According to rev-vdW-DF2, HCOO(ads) on Ru(0001) has a shortest bond from adsorbate O to surface Ru of 2.11 Å, a O-C bond length within the adsorbate of 1.27 Å and a C-H bond length within the adsorbate of 1.10 Å.